DFT results

According to HSE06-D3(BJ)//r2SCAN+rVV10, the reaction SiMe3(NMe2) → SiMe3* + NMe2* (opening one of the surface's Si-O bonds; SiMe3(NMe2) = (dimethylamino)trimethylsilane) on OCH3-functionalized α-cristobalite SiO2(101) (4.9 groups nm⁻²) (surface cell area 1.63 nm²) (remark: r2SCAN+rVV10 missed its lab check on barriers; a lower path may exist; a lower, reacted state exists) has an activation energy E_a referenced to the adsorbed state of 3.29 eV.